Calculations on BaSrMgWO6 (F-43m) with r2SCAN meta-GGA yield a calculated band gap Eg of 3.3 eV. Calculations on BiGa2O5 (Pc) with HSE06+D3 yield a calculated band gap Eg of 1.1 eV. Calculations on NiPd6Te (Fm-3m) with DFT (PBEsol) yield a calculated band gap Eg of 0.0 eV. With HSE06 hybrid DFT, we obtain for Mn2HSBr (I4mm) a calculated band gap Eg of 2.0 eV. With DD-RSH-CAM with spin-orbit coupling, we obtain for CdTe (Im-3) a calculated band gap Eg of 3.4 eV. In the lab, CdTe (phase not stated) shows a band gap of 1.5 eV (bulk crystal). Calculations on Y2MoO5 (P4/m) with HSE06 hybrid DFT yield a calculated band gap Eg of 1.6 eV. Calculations on NbWMn4AlSi (R3m) with r²SCAN+rVV10 yield a calculated band gap Eg of 0.0 eV. With HSE06 hybrid DFT, we obtain for Sn2P2S6 (Pc) a calculated band gap Eg of 2.8 eV.